* Ga5As2Sb3 (space group I-4m2), (100) surface, 8.4 Å film: GAM electron affinity χ 3.9 eV
* Zr₄CoNi (space group I422): r²SCAN+rVV10 density of electronic states g(E) within roughly 0.4 eV on either side of the Fermi level 1.121 states/eV per atom
* HfZr₂Se₃Te₃ (space group Cm), sheet, thickness 1 layer: mBEEF (remark: doubtful: it includes the strain energy of another functional's geometry) formation energy per atom -1.2 eV/atom
* Ga₆Al₃As₅TeSb₃ (space group P31m), intermediate pair configuration: HSE06 hybrid DFT (remark: doubtful: it includes the strain energy of another functional's geometry) energy change ΔE on forming the pair from isolated defects 0.030 eV
* MgCuAgZn₆ (space group Cm): DFT-LDA (remark: doubtful: it includes the strain energy of another functional's geometry) ΔE_mix vs. C2/m MgCu₂Zn₆ and C2/m MgAg₂Zn₆ 6.476 meV/atom
* Ag2MnCr2S6 (space group C2/m), (010) surface, 5.1 Å film: HISS (remark: doubtful: the result may owe much to the strain of another method's geometry) VBM depth below vacuum 5.8 eV
* Fe₃Al (space group P4/mmm), Mo atom occupying a Fe lattice site (next to 4 Al and 10 Fe), 1 in every 24 substituted: r2SCAN meta-GGA (remark: doubtful: it relaxed to a cell whose proportions differ from the given one's by over 8%) density of electronic states g(E) within roughly 0.4 eV on either side of the Fermi level 0.555 states/eV per atom, spin polarization near EF -28.74 %, net spin magnetisation per cell 57.26 Bohr magnetons, highest spin moment of any atom 2.797 Bohr magnetons
* LaY₅As₆ (010) surface (space group C2/m), t_film = 18.5 Å: SevenNet-0 (machine-learned potential) surface energy γ 1.2 J m⁻²
* RuCoCu2Al6 (space group P3m1): r²SCAN+rVV10 density of electronic states g(E) within roughly 0.4 eV on either side of the Fermi level 0.374 states/eV per atom
* YScO3 (space group Pnma): HSE06 hybrid DFT theoretical largest eigenvalue gap in the neighborhood of the Fermi level 6.373 eV, theoretical HOMO-LUMO energy gap ΔEHL 6.373 eV; vs measured: YScO3 (phase not stated): band gap 5.8 eV (film, co-sputtered on Ge)
* GaAl₄P₂As₃ (space group R3m), neutral missing As atom (site 3 of 3), relative to the pure elements, supercell of 70 atoms: DFT (PBEsol) (remark: doubtful: this method may have relaxed the cell to another structure than the given one) defect formation energy 3.3 eV
* Hf₅Ti₂C₇ (space group P1̄), neutral Ti-on-Hf antisite defect (site 1 of 3), 42-atom supercell: vdW-DF3-opt2 density of electronic states g(E) within roughly 0.4 eV on either side of the Fermi level 0.159 states/eV per atom
* Co₂AgAl (space group P6̄m2), Pb atom occupying an Ag lattice site, 1 in every 9 substituted: DFT (PBEsol) density of electronic states g(E) within roughly 0.4 eV on either side of the Fermi level 1.130 states/eV per atom, spin polarization near EF -44.62 %, highest spin moment of any atom 0.998 Bohr magnetons
* AgCu₉ (space group Cmmm): EAM (force field) compression modulus 142 GPa
* TaRuRhGe (100) surface (space group I4̄m2), t_film = 4.0 Å: BEEF-vdW E_vac − EF 4.6 eV
* ScAg₈Zn₂ (space group C2/m): PET-OMAD-S (machine-learned potential) Hill shear modulus 35.56 GPa, Hill Young's modulus EH 96.09 GPa, νH 0.351, speed of sound (longitudinal, polycrystalline) 4.024 km s⁻¹, transverse elastic wave velocity in the polycrystal 1.927 km s⁻¹, Debye temperature derived from elastic moduli 254.1 K
* Hf₃ZrS₅Se₃ (space group P3m1): DFT (PBEsol) theoretical HOMO-LUMO energy gap ΔEHL 0.086 eV
* Ba₂ScPd₄Sb₃ (space group P4̄m2), neutral missing Pd atom (site 2 of 3), 30-atom supercell: HSE06 hybrid DFT density of electronic states g(E) within roughly 0.4 eV on either side of the Fermi level 0.429 states/eV per atom
* Ba5Sr4 (space group I4/mmm), (100) surface, 14.3 Å film: r2SCAN meta-GGA density of electronic states g(E) within roughly 0.2 eV on either side of the Fermi level 1.476 states/eV per atom
* MgZn₂O₃ (space group Pmn2₁): r2SCAN meta-GGA cell length a 3.225 Å, b-axis lattice constant 9.646 Å, cell parameter along the c axis 4.554 Å
* Zr₂NbCN₂ (001) surface (space group I4/mmm), t_film = 13.7 Å: HSE06 hybrid DFT (remark: doubtful: it includes the strain energy of another functional's geometry) surface energy γ 1.1 J m⁻²
* La₂Zn₆Ge₃ (101̄0) surface (space group P6̄2m), t_film = 19.7 Å: HSE06 hybrid DFT theoretical energy band gap 0.0 eV
* IrNi₆Cu (space group P4/mmm), Pt atom occupying a Ni lattice site (next to 4 Ir and 8 Ni), 1 in every 24 substituted: PBEsol+DMFT maximum long-time d-shell magnetic moment in the paramagnetic phase 0.350 Bohr magnetons, max. instantaneous d moment 1.051 Bohr magnetons
* LaPtGe₃ (100) surface (space group P2/m), t_film = 8.5 Å: r2SCAN meta-GGA average nearest-neighbor distance 2.588 Å, film thickness (nucleus to nucleus) 9.036 Å, min. internuclear distance 2.378 Å
* Zr₂Ir₃PtSi₄ (space group P4̄m2), neutral missing Ir atom (5-fold site), 40-atom supercell: mBEEF density of electronic states g(E) within roughly 0.4 eV on either side of the Fermi level 0.363 states/eV per atom
* Ag₅F₄Br (100) surface (space group I4/m), t_film = 11.7 Å: BEEF-vdW (remark: doubtful: it includes the strain energy of another functional's geometry) surface energy γ 0.3 J m⁻²
* NbVB2 (space group Pm): r²SCAN-L density of electronic states g(E) within roughly 0.4 eV on either side of the Fermi level 0.307 states/eV per atom
* HfTi₄NbN₆ (space group P4mm), Zr atom occupying a Hf lattice site, 1 in every 4 substituted: r2SCAN meta-GGA cell length a 3.066 Å, cell parameter along the c axis 12.96 Å, doped-site bond distance d_avg, averaged over the 6 nearest neighbours 2.207 Å, lattice volume change on a per-atom basis 0.134 %
* KBiSTe (space group R3m): DFT (PBEsol) compression modulus 33 GPa
* RhNi₃ (100) surface (space group I4/mmm), t_film = 3.5 Å: r2SCAN meta-GGA E_vac − EF 4.9 eV
* tetragonal Sr₂CoMoO₆, Ca atom occupying a Sr lattice site, 1 in every 6 substituted: HSE06 hybrid DFT (remark: not the ground state) substitutional energy 0.3 eV
* B₃AlNP₃ (space group Amm2): r2SCAN meta-GGA compression modulus 165 GPa